monoclinic V4I5Br3 in Cm, No. 8 by rVV10 (remark: not the ground state) -> bulk elastic modulus 24 GPa
monoclinic BaNbP2O8 in C2/m, No. 12 by MACE-MPA-0 (machine-learned potential) -> bulk elastic modulus 61 GPa